Compound & Space group & System & Theory & Remark & Mean outward shift of the defect site's first shell of neighbours [Å] & Largest shift of a host atom [Å] \\
\hline
La2AgBi & P4/mmm & neutral Bi vacancy, 32-atom cell & r²SCAN & - & -0.040 & 0.141 \\
YCo3 & No. 12 & neutral V_Co (site 1 of 3), 36-atom cell & GGA-PBEsol & - & 0.047 & 0.082 \\
Y8PtGe3Te4 & No. 166 & neutral V_Ge, 32-atom cell & r²SCAN & - & 0.059 & 0.079 \\
WMo3STe7 & No. 8 & neutral V_Te (site 3 of 7), 24-atom cell & r²SCAN+rVV10 & - & -0.099 & 0.135 \\
IrCoNi4Al6 & No. 107 & neutral Co_Ni (site 1 of 4), 24-atom cell & r²SCAN & - & -0.012 & 0.044 \\
Sr2IrAuIn4 & No. 38 & neutral Au_Ir, 32-atom cell & r²SCAN & - & 0.085 & 0.115 \\
HfFeB4 & No. 65 & neutral Fe_B (site 1 of 3), 24-atom cell & r²SCAN & - & 0.115 & 0.147 \\
BaLaTi2O6 & P4/mmm & neutral Ti vacancy, 30-atom cell & r²SCAN & - & 0.164 & 0.364 \\
TiMo7 & No. 123 & neutral Ti_Mo (site 4 of 4), 32-atom cell & r²SCAN & - & 0.021 & 0.030 \\
VPdS2 & No. 187 & neutral Vac_Pd, 36-atom cell & r²SCAN & - & -0.061 & 0.133 \\
Ba4In2O & No. 11 & neutral V_O, 28-atom cell & r²SCAN & - & 0.218 & 0.333 \\
ScRh4Ga3 & No. 166 & neutral Sc_Rh (14-fold site), 32-atom cell & r²SCAN & - & 0.039 & 0.173 \\
LaPd4Ag2 & No. 139 & neutral V_La, 28-atom cell & r²SCAN & - & -0.362 & 0.362 \\
RhCoZnGa & No. 216 & neutral Ga_Rh, 32-atom cell & r²SCAN & - & 0.065 & 0.095 \\
Sc5In2AlN8 & No. 21 & neutral V_Sc (site 1 of 4), 48-atom cell & r²SCAN & - & 0.157 & 0.219 \\
MgAg2Ga5 & Pbam & neutral Ga vacancy (next to 4 Ag, 6 Ga and 2 Mg), 32-atom cell & GGA-PBEsol & - & -0.136 & 0.848 \\
Mn6B2Si & Immm & neutral Si vacancy (10-fold site), 36-atom cell & r²SCAN & - & -0.023 & 0.102 \\
SrGa2Al6 & P4/mmm & neutral Al-on-Ga antisite, 36-atom cell & r²SCAN & - & 0.007 & 0.023 \\
Zn3In2Ge3N8 & No. 35 & neutral V_Zn (2-fold site), 32-atom cell & r²SCAN & doubtful: the cell, or its vacuum, may be too small for this result & 1.003 & 1.008 \\
Zr3Ti3CoSe2 & No. 157 & neutral Co_Zr, 27-atom cell & r²SCAN & - & -0.025 & 0.372 \\
TiN3Cl3 & No. 2 & neutral V_Ti, 28-atom cell & r²SCAN+D3(BJ) & - & 0.018 & 1.997 \\
PtGaSi & F-43m & neutral Si-on-Ga antisite, 48-atom cell & r²SCAN & - & -0.101 & 0.101 \\
Sr2Bi3 & Pnna & neutral Bi vacancy (10-fold site), 40-atom cell & r²SCAN & - & -0.058 & 0.447 \\
La2Ni4GeSi3 & No. 115 & neutral V_La, 30-atom cell & r²SCAN & - & -0.035 & 0.130 \\
TiFe4In & No. 216 & neutral Ti_In, 24-atom cell & r²SCAN & doubtful & -0.019 & 0.025 \\
Hf6PtIn2 & No. 189 & neutral V_In, 27-atom cell & r²SCAN & - & -0.133 & 0.418 \\
LiBaOH & P4/nmm & neutral O vacancy, 32-atom cell & r²SCAN & - & 0.119 & 0.119 \\
HfTeSe4 & No. 12 & neutral V_Se (next to 2 Hf and 1 Te), 36-atom cell & r²SCAN+D3(BJ) & - & -0.070 & 0.821 \\
SrAg9Zn3 & P-1 & neutral Ag vacancy (14-fold site), 26-atom cell & r²SCAN & - & -0.015 & 0.180 \\
CdZnSeTe & I212121 & neutral Te vacancy (site 2 of 2), 32-atom cell & HSE & - & -0.218 & 0.808 \\
V2Mo & No. 227 & neutral vanadium-on-Mo antisite, 24-atom cell & r²SCAN & - & -0.012 & 0.017 \\
Ba2PtCuSb2 & No. 187 & neutral V_Sb (next to 3 Cu), 24-atom cell & r²SCAN & - & 0.408 & 0.408 \\